Computed values

Formula	Space group	Functional	Remark	Result
Sn2TiTe6	C2/m, #12	LDA (VWN)	-	DOS within ~0.2 eV of E_F 0.697 states/eV per atom
MnAlO3	R-3	r2SCAN	not the ground state	volume 9.3 Å3/atom
Sr2CaWO6	C2/m	r2SCAN	-	density ρ 5.922 g/cm3; nearest-neighbor distance averaged over all atoms 2.074 Å; length of lattice vector a 9.970 Å; unit-cell parameter b 5.790 Å; unit-cell edge length c 5.857 Å; angle between the a and c axes of the conventional cell 124.8 degrees
Hf3Zr2S6Se4	P3m1, #156	HSE06+D3(BJ)	-	elastic constant C13 11.65 GPa; elastic constant C33 56.74 GPa; elastic constant C44 16.74 GPa; VRH Poisson's ratio 0.209
Sr2Pd3Ge	R-3m, #166	rMS-RPBEl	-	DOS within ~0.2 eV of E_F 0.455 states/eV per atom
AgAl2O3Br	Cm, #8	HSE06	without LO-TO splitting	highest optical phonon frequency at Γ 895 1/cm
SnZrSiGeO7	P1	HSE06	without LO-TO splitting	highest optical phonon frequency at Γ 964 1/cm
Lu2YAlO6	R-3, #148	r2SCAN	-	G_Hill 76.29 GPa; Young's modulus (Voigt–Reuss–Hill average) 193.7 GPa; elastic constant C11 340.5 GPa; elastic constant C12 125.7 GPa; elastic constant C13 48.37 GPa